First-principles data

Ho3PbN (211) (Pm-3m) | r2SCAN meta-GGA | surface energy γ 1.14 J/m2
Ca2PdAg (P4/mmm), (102) surface | r2SCAN meta-GGA | surface energy γ 0.67 J/m2
Nb2PdTe6 (P-31m), (2-1-12) surface | r2SCAN+rVV10 (remark: perhaps lowered by a distortion) | surface energy γ 0.26 J/m2
WIr2 (010) (Cmcm) | r2SCAN meta-GGA | surface energy γ 3.05 J/m2